Si3N4 (P63/m), at 20 GPa, started as P63 / GFN1-xTB (tight binding) / enthalpy difference with respect to the I4̄3d structure: -2.22 meV atom⁻¹